Relaxed structures from a DFT study of these cases:
- HfCl4 adsorbed on a full inhibitor layer of bis(dimethylamino)dimethylsilane (bound by SiMe2(NMe2)2 + H* → SiC4H12N* + C2H7N; 2.0 per nm²) on amorphous MoO3 with 4.1 OH per nm² (a model of molybdenum's native oxide)
- the reaction O-H* + HfCl4 → O-HfCl3* + HCl at a full inhibitor layer of bis(dimethylamino)dimethylsilane (bound by SiMe2(NMe2)2 + H* → SiC4H12N* + C2H7N; 2.0 per nm²) on amorphous MoO3 with 4.1 OH per nm² (a model of molybdenum's native oxide)
- the reaction O-[C4H12NSi]* + HfCl4 → O-HfCl3* + [C4H12NSi]Cl at a full inhibitor layer of bis(dimethylamino)dimethylsilane (bound by SiMe2(NMe2)2 + H* → SiC4H12N* + C2H7N; 2.0 per nm²) on amorphous MoO3 with 4.1 OH per nm² (a model of molybdenum's native oxide)
- HfCl4 adsorbed on a full inhibitor layer of bis(dimethylamino)dimethylsilane (bound by SiMe2(NMe2)2 + H* → SiC4H12N* + C2H7N; 2.0 per nm²), less one molecule per cell, on amorphous MoO3 with 4.1 OH per nm² (a model of molybdenum's native oxide)
- the reaction O-H* + HfCl4 → O-HfCl3* + HCl at a full inhibitor layer of bis(dimethylamino)dimethylsilane (bound by SiMe2(NMe2)2 + H* → SiC4H12N* + C2H7N; 2.0 per nm²), less one molecule per cell, on amorphous MoO3 with 4.1 OH per nm² (a model of molybdenum's native oxide)
- the reaction O-[C4H12NSi]* + HfCl4 → O-HfCl3* + [C4H12NSi]Cl at a full inhibitor layer of bis(dimethylamino)dimethylsilane (bound by SiMe2(NMe2)2 + H* → SiC4H12N* + C2H7N; 2.0 per nm²), less one molecule per cell, on amorphous MoO3 with 4.1 OH per nm² (a model of molybdenum's native oxide)

They can include metastable forms and reference structures, such as a clean host or a free molecule. Learned potentials proposed many of the starting structures, and made any amorphous part.

A slab (C12Cl3H38HfMo24N3O75Si3), relaxed in r2SCAN+rVV10 with the first 43 atoms held:
159
Lattice="13 0 0 -6.5 11.2583 0 0 0 30" pbc="T T F"
O -2.151 4.494 6
O -0.95 9.185 7.229
O 8.567 1.091 7.396
Mo -2.117 4.834 7.626
O -1.539 6.527 7.747
O 6.435 5.624 7.984
O 9.152 5.327 8.115
O -0.499 4.087 8.322
O 10.257 3.019 8.43
O 5.813 8.746 8.506
O 2.169 2.164 8.592
O 3.189 4.625 8.637
Mo -1.074 8.255 8.609
O 0.763 7.199 8.722
Mo 8.963 1.84 8.828
O 2.924 8.847 8.979
O 7.749 3.328 9.081
Mo 7.602 5.463 9.164
O -2.623 8.65 9.317
O 4.824 2.537 9.488
Mo 2.947 3.269 9.6
O 0.022 9.267 9.84
O 9.829 0.616 9.915
O -0.38 1.605 9.937
O 7.693 7.056 9.885
Mo 1.635 8.255 9.87
Mo -0.291 3.282 9.985
O -5.095 9.765 10.029
O 7.378 1.193 10.089
Mo 6.277 8.704 10.109
O -2.503 11.09 10.23
Mo 6.331 2.698 10.397
O 1.331 3.843 10.587
O 6.424 4.612 10.554
O -1.199 6.78 10.633
O 5.244 7.024 10.683
O 5.21 9.742 10.908
Mo -3.538 9.984 10.949
O 9.081 5.018 10.977
O -1.529 3.874 11.064
O 2.178 7.141 11.236
O 3.85 4.557 11.278
O 2.118 9.838 11.312
O 3.036 2.074 11.45
Mo 9.006 0.257 11.62
O 9.069 2.449 11.695
Mo 4.913 5.752 11.888
O -2.699 8.593 11.99
O 5.997 2.464 12.06
Mo 9.661 4.037 12.284
Mo -1.504 7.227 12.259
O 7.206 8.311 12.366
O -4.081 10.903 12.352
O 10.312 0.202 12.652
O 0.179 7.731 12.741
O 7.531 0.507 12.879
O -2.146 5.739 12.924
Mo 2.77 1.7 13.123
O 0.866 1.953 13.107
O 6.088 5.074 13.098
O 3.907 6.658 13.076
Mo 1.941 7.014 13.19
O 4.565 0.804 13.528
O 11.075 3.107 13.498
O 8.567 4.38 13.601
O 1.449 5.494 13.713
O 3.275 3.102 13.903
Mo 6.261 1.156 14.004
Mo 7.086 8.373 14.1
Mo -0.581 2.218 14.26
O -1.753 7.93 14.431
O 2.161 8.069 14.535
O 5.622 9.207 14.577
O 6.612 2.834 14.678
O 11.833 0.68 14.848
O 7.135 6.694 14.758
Mo 6.791 4.745 14.906
O -4.578 9.238 14.867
O 2.314 0.711 14.998
H 2.819 9.4 15.013
O 6.472 0.182 15.355
O 3.26 10.239 15.35
O -0.056 3.094 15.601
O 5.352 4.931 15.733
H 1.342 5.075 16.067
Mo -2.272 8.176 16.054
Mo 4.847 10.36 16.233
O 8.027 4.742 16.277
O -2.642 9.956 16.291
Mo -4.374 10.883 16.349
O -3.563 7.073 16.389
O -6.144 10.711 16.468
H 2.361 6.447 16.555
H 1.777 8.688 16.835
C 1.869 5.539 16.904
H 8.431 2.098 17.165
H 2.645 4.842 17.23
O -0.941 7.764 17.186
O 4.887 8.957 17.152
O 10.885 0.359 17.452
H 7.849 0.462 17.459
O 2.558 0.636 17.733
H 4.56 3.638 17.739
H -0.059 3.998 17.827
C 8.287 1.338 17.939
Mo 8.514 5.638 17.945
C 1.551 8.694 17.901
N 0.966 5.829 18.009
H 1.119 9.666 18.142
O -4.467 9.503 18.152
H 4.582 6.128 18.254
Si 0.329 7.37 18.299
H -4.861 8.597 18.259
H 10.968 3.178 18.431
O 7.679 7.072 18.379
O -2.88 5.655 18.482
H 2.488 8.586 18.451
C 0.407 4.622 18.594
Si 9.927 0.97 18.715
H 7.57 1.741 18.655
C 4.457 3.452 18.817
H 4.963 2.514 19.045
H 3.391 3.314 19.031
H 1.196 4.026 19.07
O 7.734 4.422 19.075
C 10.838 2.479 19.258
H -0.343 4.862 19.345
C 4.398 5.827 19.294
H 3.311 5.779 19.436
Hf -3.776 10.739 19.545
Cl -1.444 11.03 19.48
H -1.171 2.23 19.645
N 5.003 4.542 19.61
H 5.436 10.735 19.834
H 4.794 6.607 19.945
N 3.35 10.995 19.89
H 10.286 3.001 20.045
H -1.37 6.88 20.022
C -0.448 7.46 19.974
H -0.691 8.493 20.229
H 1.272 11.039 20.177
Si 6.55 4.409 20.305
H 4.533 9.336 20.422
C 4.575 10.432 20.432
Cl 1.405 1.111 20.604
H 6.435 1.929 20.624
C 2.168 10.62 20.634
H 0.242 7.077 20.73
H 2.05 9.529 20.662
H 6.973 6.801 20.86
C 6.788 2.794 21.184
Cl -3.917 9.05 21.181
H 7.846 2.639 21.412
C 6.937 5.854 21.398
H 4.755 10.756 21.465
H 2.215 10.974 21.673
H 7.915 5.711 21.864
H 6.242 2.811 22.131
H 6.195 5.938 22.196

A slab (C12Cl4H39HfMo24N3O75Si3), relaxed in r2SCAN+rVV10 with the first 43 atoms held:
161
Lattice="13 0 0 -6.5 11.2583 0 0 0 30" pbc="T T F"
O -2.151 4.494 6
O -0.95 9.185 7.229
O 8.567 1.091 7.396
Mo -2.117 4.834 7.626
O -1.539 6.527 7.747
O 6.435 5.624 7.984
O 9.152 5.327 8.115
O -0.499 4.087 8.322
O 10.257 3.019 8.43
O 5.813 8.746 8.506
O 2.169 2.164 8.592
O 3.189 4.625 8.637
Mo -1.074 8.255 8.609
O 0.763 7.199 8.722
Mo 8.963 1.84 8.828
O 2.924 8.847 8.979
O 7.749 3.328 9.081
Mo 7.602 5.463 9.164
O -2.623 8.65 9.317
O 4.824 2.537 9.488
Mo 2.947 3.269 9.6
O 0.022 9.267 9.84
O 9.829 0.616 9.915
O -0.38 1.605 9.937
O 7.693 7.056 9.885
Mo 1.635 8.255 9.87
Mo -0.291 3.282 9.985
O -5.095 9.765 10.029
O 7.378 1.193 10.089
Mo 6.277 8.704 10.109
O -2.503 11.09 10.23
Mo 6.331 2.698 10.397
O 1.331 3.843 10.587
O 6.424 4.612 10.554
O -1.199 6.78 10.633
O 5.244 7.024 10.683
O 5.21 9.742 10.908
Mo -3.538 9.984 10.949
O 9.081 5.018 10.977
O -1.529 3.874 11.064
O 2.178 7.141 11.236
O 3.85 4.557 11.278
O 2.118 9.838 11.312
O 3.011 2.056 11.472
Mo 9.028 0.255 11.624
O 9.055 2.448 11.706
Mo 4.885 5.775 11.88
O -2.696 8.594 11.975
O 5.976 2.446 12.059
Mo 9.649 4.04 12.297
Mo -1.511 7.225 12.258
O 7.292 8.3 12.315
O -4.078 10.896 12.359
O 10.324 0.201 12.673
O 7.533 0.501 12.848
O 0.163 7.738 12.768
O -2.142 5.739 12.934
O 6.121 5.09 13.026
Mo 2.707 1.687 13.149
O 0.83 2.024 13.112
O 3.923 6.689 13.081
Mo 1.955 7.114 13.216
O 11.038 3.07 13.518
O 4.591 0.735 13.606
O 8.56 4.412 13.604
O 3.318 3.052 13.919
O 1.519 5.64 13.895
Mo 6.293 1.185 13.98
Mo 7.201 8.411 14.05
Mo -0.566 2.322 14.341
O -1.841 7.98 14.417
O 2.231 8.271 14.454
O 5.882 9.491 14.481
O 6.582 2.887 14.632
O 6.949 6.77 14.714
Mo 6.656 4.775 14.837
O -4.309 8.977 14.828
O 2.197 0.692 14.918
H -2.19 10.726 14.926
H 2.936 9.645 15.006
O 11.973 0.855 15.179
O 6.604 0.282 15.361
O 3.418 10.433 15.374
O -0.004 3.399 15.507
O 5.186 4.947 15.601
O -2.395 10.365 15.811
Mo -2.473 8.291 15.987
O 7.848 4.875 16.244
Mo 5.003 10.264 16.28
H 1.53 5.183 16.434
O -3.365 6.839 16.428
Mo -4.281 11.013 16.442
O -5.995 10.543 16.676
O 4.906 8.674 16.795
H 1.879 8.835 16.832
H 2.388 6.663 16.9
H 4.686 2.329 16.998
O -1.024 8.174 17.042
H 6.318 2.974 17.31
C 1.841 5.801 17.28
O -3.699 9.296 17.406
O 2.549 0.887 17.641
C 5.328 2.807 17.748
H -4.479 8.769 17.685
H -0.429 4.451 17.766
Mo 8.173 5.977 17.775
O 7.387 7.486 17.754
O 4.647 11.155 17.817
H 5.4 0.095 17.944
H 2.533 5.206 17.892
C 1.529 8.99 17.853
H 1.199 10.026 17.926
H 4.89 3.773 17.995
H 7.008 0.823 18.126
N 0.699 6.21 18.087
Si 0.159 7.812 18.233
H 2.377 8.848 18.527
C 6.039 0.676 18.619
Cl 9.255 2.853 18.563
C -0.058 5.073 18.587
H 0.458 1.463 18.94
N 5.436 1.962 18.921
O 7.195 5.024 18.91
O 9.561 5.924 18.967
H 0.58 4.443 19.22
H -0.905 5.4 19.187
H -1.017 2.365 19.307
H 6.205 0.098 19.529
Si 5.054 11.243 19.481
C -0.409 1.509 19.604
H 5.792 7.796 19.583
H 9.095 0.287 19.689
C -0.756 8.112 19.816
H -5.141 9.017 19.764
H -1.167 9.125 19.814
H -1.595 7.425 19.936
H 4.261 8.596 19.939
H -5.165 10.782 19.913
N 5.941 9.864 19.953
H 5.007 4.924 20.104
H 3.432 4.114 20.241
C 5.321 8.572 20.195
Hf 8.823 4.543 20.279
C -5.639 9.862 20.252
C 9.915 0.035 20.36
Si 5.247 2.501 20.502
H -0.063 1.68 20.625
C 4.449 4.157 20.641
H -0.1 8.006 20.682
H 3.193 10.346 20.854
H 9.955 0.81 21.13
H 5.418 8.275 21.247
H 3.57 0.944 21.334
H -5.461 9.751 21.33
Cl 7.259 2.756 21.438
H 5.185 0.289 21.624
C 4.587 1.201 21.64
Cl -2.268 4.039 21.564
H 4.393 4.452 21.69
Cl 7.865 6.152 21.755
H 4.559 1.564 22.668

A slab (C8Cl3H27HfMo24N2O75Si2), relaxed in r2SCAN+rVV10 with the first 43 atoms held:
142
Lattice="13 0 0 -6.5 11.2583 0 0 0 30" pbc="T T F"
O -2.151 4.494 6
O -0.95 9.185 7.229
O 8.567 1.091 7.396
Mo -2.117 4.834 7.626
O -1.539 6.527 7.747
O 6.435 5.624 7.984
O 9.152 5.327 8.115
O -0.499 4.087 8.322
O 10.257 3.019 8.43
O 5.813 8.746 8.506
O 2.169 2.164 8.592
O 3.189 4.625 8.637
Mo -1.074 8.255 8.609
O 0.763 7.199 8.722
Mo 8.963 1.84 8.828
O 2.924 8.847 8.979
O 7.749 3.328 9.081
Mo 7.602 5.463 9.164
O -2.623 8.65 9.317
O 4.824 2.537 9.488
Mo 2.947 3.269 9.6
O 0.022 9.267 9.84
O 9.829 0.616 9.915
O -0.38 1.605 9.937
O 7.693 7.056 9.885
Mo 1.635 8.255 9.87
Mo -0.291 3.282 9.985
O -5.095 9.765 10.029
O 7.378 1.193 10.089
Mo 6.277 8.704 10.109
O -2.503 11.09 10.23
Mo 6.331 2.698 10.397
O 1.331 3.843 10.587
O 6.424 4.612 10.554
O -1.199 6.78 10.633
O 5.244 7.024 10.683
O 5.21 9.742 10.908
Mo -3.538 9.984 10.949
O 9.081 5.018 10.977
O -1.529 3.874 11.064
O 2.178 7.141 11.236
O 3.85 4.557 11.278
O 2.118 9.838 11.312
O 3.028 2.055 11.451
Mo 9.025 0.255 11.62
O 9.058 2.45 11.707
Mo 4.897 5.765 11.882
O -2.703 8.595 11.976
O 5.979 2.446 12.06
Mo 9.649 4.041 12.297
Mo -1.512 7.231 12.257
O 7.244 8.266 12.333
O -4.085 10.904 12.35
O 10.326 0.206 12.661
O 7.531 0.5 12.844
O 0.163 7.724 12.771
O -2.155 5.755 12.94
Mo 2.722 1.704 13.132
O 0.849 2.089 13.056
O 6.095 5.068 13.067
O 3.924 6.682 13.078
Mo 1.956 7.088 13.212
O 11.051 3.113 13.517
O 4.578 0.733 13.596
O 8.559 4.402 13.608
O 3.345 3.07 13.889
O 1.514 5.608 13.878
Mo 6.287 1.167 13.979
Mo 7.176 8.367 14.067
Mo -0.543 2.328 14.29
O -1.843 8.028 14.415
O 2.214 8.234 14.463
O 5.824 9.388 14.533
O 6.597 2.853 14.654
O 7.014 6.717 14.75
O -4.341 8.998 14.795
O 2.154 0.729 14.882
Mo 6.687 4.744 14.871
H -2.238 10.768 14.912
O 11.978 0.805 15.001
H 2.912 9.578 14.952
O 6.582 0.234 15.342
O 3.381 10.394 15.289
O 0 3.317 15.543
O 5.238 4.912 15.67
O -2.453 10.405 15.795
Mo -2.523 8.34 15.964
Mo 4.947 10.34 16.232
O 7.9 4.793 16.294
H 2.053 5.966 16.431
O -3.411 6.869 16.372
Mo -4.331 11.065 16.42
O -6.054 10.619 16.648
H 1.485 9.682 16.873
O 4.848 8.835 16.962
H 2.635 7.502 17.104
O -1.108 8.264 17.062
C 2.196 6.539 17.355
O -3.782 9.331 17.374
H 0.167 4.83 17.487
O 11.049 0.201 17.598
O 2.504 0.947 17.601
H -4.553 8.798 17.662
Mo 8.239 5.971 17.76
O 7.368 7.432 17.787
C 1.212 9.619 17.926
H 2.913 5.988 17.976
N 0.941 6.7 18.071
H 0.702 10.549 18.185
Si 0.114 8.172 18.263
H 0.382 1.989 18.351
C 0.316 5.429 18.392
H -1.082 2.956 18.509
H 2.13 9.556 18.515
H -0.649 5.574 18.878
O -3.343 6.006 18.88
C -0.488 2.173 18.985
O 7.405 4.974 19.019
H 0.952 4.85 19.072
Si 11.461 0.671 19.191
H 9.203 1.634 19.305
H -5.286 9.836 19.596
H 5.598 8.579 19.67
C -0.832 8.267 19.847
H -1.473 9.153 19.846
H 1.193 0.326 19.884
H -0.147 2.557 19.947
C 9.808 0.999 19.958
H -1.47 7.396 19.996
N 5.804 10.66 19.952
H 9.234 0.089 20.14
H 4.101 9.428 20.083
C -5.764 10.639 20.172
C 5.175 9.391 20.275
Hf 8.738 5.154 20.604
H -0.152 8.339 20.699
H 9.93 1.514 20.912
H -5.541 10.452 21.229
Cl -2.098 4.489 21.254
H 5.324 9.14 21.331
Cl 7.584 3.443 21.72
Cl 8.169 7.123 21.677

A slab (C8Cl4H28HfMo24N2O75Si2), relaxed in r2SCAN+rVV10 with the first 43 atoms held:
144
Lattice="13 0 0 -6.5 11.2583 0 0 0 30" pbc="T T F"
O -2.151 4.494 6
O -0.95 9.185 7.229
O 8.567 1.091 7.396
Mo -2.117 4.834 7.626
O -1.539 6.527 7.747
O 6.435 5.624 7.984
O 9.152 5.327 8.115
O -0.499 4.087 8.322
O 10.257 3.019 8.43
O 5.813 8.746 8.506
O 2.169 2.164 8.592
O 3.189 4.625 8.637
Mo -1.074 8.255 8.609
O 0.763 7.199 8.722
Mo 8.963 1.84 8.828
O 2.924 8.847 8.979
O 7.749 3.328 9.081
Mo 7.602 5.463 9.164
O -2.623 8.65 9.317
O 4.824 2.537 9.488
Mo 2.947 3.269 9.6
O 0.022 9.267 9.84
O 9.829 0.616 9.915
O -0.38 1.605 9.937
O 7.693 7.056 9.885
Mo 1.635 8.255 9.87
Mo -0.291 3.282 9.985
O -5.095 9.765 10.029
O 7.378 1.193 10.089
Mo 6.277 8.704 10.109
O -2.503 11.09 10.23
Mo 6.331 2.698 10.397
O 1.331 3.843 10.587
O 6.424 4.612 10.554
O -1.199 6.78 10.633
O 5.244 7.024 10.683
O 5.21 9.742 10.908
Mo -3.538 9.984 10.949
O 9.081 5.018 10.977
O -1.529 3.874 11.064
O 2.178 7.141 11.236
O 3.85 4.557 11.278
O 2.118 9.838 11.312
O 3.024 2.057 11.469
Mo 9.028 0.254 11.623
O 9.06 2.451 11.709
Mo 4.894 5.767 11.882
O -2.708 8.59 11.977
O 5.973 2.446 12.057
Mo 9.651 4.042 12.298
Mo -1.51 7.233 12.257
O 7.246 8.249 12.335
O -4.086 10.9 12.351
O 10.325 0.202 12.668
O 7.532 0.505 12.837
O 0.167 7.739 12.757
O -2.148 5.755 12.942
O 0.866 2.092 13.114
O 6.094 5.073 13.069
O 3.923 6.685 13.075
Mo 2.737 1.702 13.153
Mo 1.957 7.113 13.207
O 11.054 3.104 13.52
O 4.582 0.724 13.601
O 8.562 4.411 13.606
O 3.366 3.068 13.904
O 1.513 5.647 13.903
Mo 6.29 1.171 13.976
Mo 7.193 8.364 14.069
Mo -0.542 2.351 14.327
O -1.804 8.028 14.413
O 2.229 8.288 14.428
O 5.862 9.412 14.532
O 6.595 2.863 14.631
O 7.003 6.723 14.773
O -4.305 8.971 14.785
O 2.197 0.709 14.915
Mo 6.677 4.751 14.867
H 2.956 9.605 14.954
H -2.188 10.738 14.965
O 12.002 0.832 15.06
O 6.599 0.236 15.333
O 3.427 10.404 15.323
O -0.03 3.373 15.568
O 5.24 4.913 15.686
O -2.416 10.364 15.838
Mo -2.511 8.285 15.962
O 7.923 4.765 16.273
O -3.376 6.805 16.321
Mo 4.995 10.328 16.26
H 1.869 5.942 16.414
Mo -4.292 11.032 16.442
O -6.019 10.587 16.664
H 1.393 9.705 16.774
H 2.482 7.551 16.85
O 4.904 8.805 16.955
O -1.117 8.147 17.105
C 2.154 6.594 17.249
O -3.772 9.257 17.375
O 11.098 0.166 17.648
O 2.531 0.9 17.635
H -4.504 8.699 17.705
Mo 8.455 5.646 17.837
H 3.002 6.132 17.764
C 1.148 9.683 17.836
Cl 6.074 2.265 17.887
H 0.251 4.825 17.95
H -2.109 6.02 18.077
O 7.671 7.126 18.1
H 0.601 10.603 18.055
N 1.047 6.769 18.181
Si 0.14 8.204 18.276
H 0.263 2.207 18.385
H 2.083 9.693 18.401
H -1.293 3.029 18.541
O -2.804 5.517 18.524
C 0.608 5.501 18.737
C -0.624 2.307 19.015
O 7.674 4.565 18.961
Si 11.482 0.705 19.22
H 1.444 5.001 19.239
H 9.132 1.42 19.355
H -0.187 5.643 19.471
H 6.025 8.718 19.519
H -5.02 10.243 19.637
Cl 5.008 5.794 19.677
Hf 5.877 3.617 19.808
C -0.791 8.342 19.871
H -1.374 9.267 19.865
H 4.425 9.342 19.919
H 1.221 0.685 20.042
C 9.817 0.877 20.011
H -0.315 2.72 19.978
H -1.488 7.518 20.037
N 5.963 10.784 19.963
C 5.487 9.426 20.161
C -5.623 10.931 20.246
H 2.859 11.172 20.241
Cl 3.89 2.614 20.564
H -0.107 8.378 20.721
H 9.898 1.436 20.946
H 5.625 9.109 21.201
H -5.418 10.701 21.298
Cl 7.218 3.113 21.647

A slab (C8Cl4H28HfMo24N2O75Si2), relaxed in r2SCAN+rVV10 with the first 43 atoms held:
144
Lattice="13 0 0 -6.5 11.2583 0 0 0 30" pbc="T T F"
O -2.151 4.494 6
O -0.95 9.185 7.229
O 8.567 1.091 7.396
Mo -2.117 4.834 7.626
O -1.539 6.527 7.747
O 6.435 5.624 7.984
O 9.152 5.327 8.115
O -0.499 4.087 8.322
O 10.257 3.019 8.43
O 5.813 8.746 8.506
O 2.169 2.164 8.592
O 3.189 4.625 8.637
Mo -1.074 8.255 8.609
O 0.763 7.199 8.722
Mo 8.963 1.84 8.828
O 2.924 8.847 8.979
O 7.749 3.328 9.081
Mo 7.602 5.463 9.164
O -2.623 8.65 9.317
O 4.824 2.537 9.488
Mo 2.947 3.269 9.6
O 0.022 9.267 9.84
O 9.829 0.616 9.915
O -0.38 1.605 9.937
O 7.693 7.056 9.885
Mo 1.635 8.255 9.87
Mo -0.291 3.282 9.985
O -5.095 9.765 10.029
O 7.378 1.193 10.089
Mo 6.277 8.704 10.109
O -2.503 11.09 10.23
Mo 6.331 2.698 10.397
O 1.331 3.843 10.587
O 6.424 4.612 10.554
O -1.199 6.78 10.633
O 5.244 7.024 10.683
O 5.21 9.742 10.908
Mo -3.538 9.984 10.949
O 9.081 5.018 10.977
O -1.529 3.874 11.064
O 2.178 7.141 11.236
O 3.85 4.557 11.278
O 2.118 9.838 11.312
O 3.034 2.057 11.463
Mo 9.031 0.253 11.621
O 9.064 2.447 11.706
Mo 4.897 5.766 11.881
O -2.713 8.589 11.979
O 5.976 2.442 12.057
Mo 9.652 4.039 12.296
Mo -1.513 7.232 12.256
O -4.087 10.906 12.348
O 7.206 8.26 12.357
O 10.328 0.198 12.665
O 7.537 0.5 12.839
O 0.164 7.734 12.764
O -2.153 5.756 12.941
Mo 2.755 1.702 13.148
O 0.891 2.127 13.106
O 6.092 5.065 13.071
O 3.923 6.681 13.075
Mo 1.955 7.102 13.206
O 11.064 3.116 13.514
O 4.588 0.7 13.588
O 8.561 4.397 13.605
O 3.408 3.059 13.896
O 1.511 5.629 13.888
Mo 6.289 1.156 13.975
Mo 7.172 8.348 14.094
Mo -0.528 2.353 14.307
O -1.82 8.023 14.42
O 2.225 8.266 14.437
O 6.587 2.85 14.633
O 5.82 9.339 14.611
O 7.033 6.694 14.774
O -4.328 8.981 14.792
O 2.213 0.721 14.914
Mo 6.675 4.732 14.866
O 12.021 0.8 14.964
H 2.952 9.587 14.959
H -2.185 10.714 14.967
O 6.596 0.222 15.334
O 3.412 10.393 15.324
O -0.04 3.33 15.593
O 5.238 4.912 15.682
O -2.419 10.349 15.841
Mo -2.53 8.273 15.968
O 7.918 4.731 16.276
O -3.402 6.795 16.312
Mo 4.972 10.408 16.274
H 1.824 5.912 16.387
Mo -4.293 11.034 16.437
O -6.029 10.635 16.655
H 1.395 9.633 16.764
H 2.481 7.492 16.865
O -1.145 8.112 17.121
O 4.876 8.975 17.14
C 2.125 6.534 17.238
O -3.797 9.253 17.372
O 11.074 0.382 17.54
O 2.551 0.882 17.644
H 2.958 6.036 17.742
H -4.534 8.704 17.702
Mo 8.428 5.637 17.834
C 1.134 9.632 17.823
Cl 6.016 2.287 17.902
H 0.191 4.789 17.926
H 0.572 10.551 18.011
H -2.14 6.035 18.096
O 7.633 7.115 18.064
N 1.023 6.716 18.175
Si 0.127 8.157 18.278
H 2.059 9.658 18.403
O -2.836 5.525 18.536
H -0.674 2.827 18.678
C 0.568 5.447 18.72
H 0.567 1.594 18.854
O 7.639 4.571 18.967
Si 11.257 0.717 19.211
H 9.459 2.366 19.228
H 1.401 4.925 19.205
C -0.374 1.957 19.268
H 8.78 0.756 19.414
H 6.483 9.046 19.373
H -0.214 5.593 19.466
Cl 5.006 5.888 19.614
H -5.805 10.656 19.636
C 9.612 1.397 19.71
Hf 5.797 3.684 19.792
C -0.783 8.302 19.884
H 4.028 8.726 19.928
H -1.365 9.228 19.885
C 6.46 9.941 20.008
N 5.132 10.533 20.036
H -1.478 7.48 20.063
H -0.189 2.287 20.293
Cl 3.755 2.764 20.491
C 4.127 9.621 20.555
H 3.156 10.114 20.618
H -0.086 8.339 20.724
H 9.557 1.557 20.789
H 6.762 9.641 21.018
H 4.402 9.291 21.563
Cl 7.055 3.191 21.689

A slab (C8Cl4H28HfMo24N2O75Si2), relaxed in r2SCAN+rVV10 with the first 43 atoms held:
144
Lattice="13 0 0 -6.5 11.2583 0 0 0 30" pbc="T T F"
O -2.151 4.494 6
O -0.95 9.185 7.229
O 8.567 1.091 7.396
Mo -2.117 4.834 7.626
O -1.539 6.527 7.747
O 6.435 5.624 7.984
O 9.152 5.327 8.115
O -0.499 4.087 8.322
O 10.257 3.019 8.43
O 5.813 8.746 8.506
O 2.169 2.164 8.592
O 3.189 4.625 8.637
Mo -1.074 8.255 8.609
O 0.763 7.199 8.722
Mo 8.963 1.84 8.828
O 2.924 8.847 8.979
O 7.749 3.328 9.081
Mo 7.602 5.463 9.164
O -2.623 8.65 9.317
O 4.824 2.537 9.488
Mo 2.947 3.269 9.6
O 0.022 9.267 9.84
O 9.829 0.616 9.915
O -0.38 1.605 9.937
O 7.693 7.056 9.885
Mo 1.635 8.255 9.87
Mo -0.291 3.282 9.985
O -5.095 9.765 10.029
O 7.378 1.193 10.089
Mo 6.277 8.704 10.109
O -2.503 11.09 10.23
Mo 6.331 2.698 10.397
O 1.331 3.843 10.587
O 6.424 4.612 10.554
O -1.199 6.78 10.633
O 5.244 7.024 10.683
O 5.21 9.742 10.908
Mo -3.538 9.984 10.949
O 9.081 5.018 10.977
O -1.529 3.874 11.064
O 2.178 7.141 11.236
O 3.85 4.557 11.278
O 2.118 9.838 11.312
O 3.035 2.057 11.465
Mo 9.031 0.253 11.622
O 9.066 2.448 11.708
Mo 4.897 5.765 11.881
O -2.71 8.591 11.981
O 5.976 2.442 12.057
Mo 9.652 4.04 12.297
Mo -1.511 7.233 12.256
O -4.088 10.905 12.347
O 7.209 8.259 12.351
O 10.33 0.197 12.663
O 7.539 0.502 12.841
O 0.165 7.734 12.764
O -2.154 5.759 12.942
O 0.893 2.133 13.107
O 6.093 5.067 13.069
O 3.922 6.68 13.076
Mo 2.756 1.707 13.152
Mo 1.955 7.097 13.206
O 11.065 3.121 13.516
O 4.589 0.703 13.59
O 8.561 4.398 13.605
O 3.409 3.065 13.896
O 1.508 5.62 13.877
Mo 6.29 1.158 13.976
Mo 7.174 8.35 14.088
Mo -0.529 2.355 14.308
O -1.815 8.026 14.428
O 2.223 8.255 14.444
O 6.584 2.853 14.633
O 5.82 9.342 14.6
O 7.034 6.697 14.771
O -4.328 8.986 14.785
O 2.214 0.725 14.912
Mo 6.676 4.735 14.867
O 12.02 0.798 14.956
H 2.948 9.581 14.951
H -2.183 10.714 14.975
O 6.596 0.226 15.336
O 3.408 10.393 15.305
O -0.043 3.325 15.6
O 5.238 4.917 15.681
O -2.421 10.348 15.848
Mo -2.538 8.273 15.97
O 7.916 4.732 16.276
O -3.423 6.8 16.3
Mo 4.966 10.407 16.258
H 1.766 5.846 16.386
Mo -4.299 11.037 16.437
O -6.035 10.637 16.649
H 1.364 9.568 16.683
H 2.462 7.418 16.837
O -1.17 8.09 17.143
O 4.869 8.973 17.123
C 2.091 6.471 17.226
O -3.809 9.255 17.371
O 11.064 0.377 17.527
O 2.541 0.884 17.645
H 2.92 5.961 17.724
H -4.552 8.709 17.695
Mo 8.417 5.652 17.832
C 1.147 9.592 17.751
Cl 6.021 2.284 17.908
H 0.61 10.523 17.945
H 0.149 4.766 17.977
O 7.606 7.123 18.049
H -2.164 6.108 18.118
N 1.007 6.687 18.177
Si 0.133 8.142 18.267
H 2.097 9.612 18.292
O -2.851 5.574 18.544
H -0.657 2.776 18.718
C 0.544 5.435 18.753
H 0.554 1.517 18.909
O 7.635 4.582 18.967
Si 11.221 0.682 19.206
H 9.453 2.364 19.22
H 1.376 4.913 19.238
C -0.389 1.895 19.306
H 8.742 0.763 19.354
H 6.39 8.967 19.387
H -0.23 5.605 19.503
Cl 4.988 5.882 19.597
H -5.877 10.566 19.646
C 9.578 1.382 19.684
Hf 5.796 3.686 19.793
C -0.737 8.34 19.89
H 3.923 8.69 19.895
H -1.32 9.264 19.875
C 6.371 9.866 20.014
N 5.053 10.479 20.017
H -1.424 7.522 20.117
H -0.22 2.211 20.338
Cl 3.763 2.754 20.502
C 4.024 9.585 20.52
H 3.06 10.093 20.562
H -0.016 8.407 20.708
H 9.5 1.519 20.764
H 6.655 9.572 21.032
H 4.274 9.255 21.534
Cl 7.059 3.215 21.693
